First-principles data

Within PET-MAD-S 1.6+D3(BJ) (machine-learned potential), ZrS2 in I41/amd is found to have an energy relative to the P42/nmc structure of -101.0 meV/atom.